First-principles data

Within HSE06+SOC, Ga2SbP (I-42d) is found to have an intrinsic carrier concentration at 900 K of 5e+15 cm^-3.

Within HSE06+SOC, Ca2In2S5 (P-3m1, No. 164) is found to have an intrinsic carrier concentration at 900 K of 1.8e+15 cm^-3.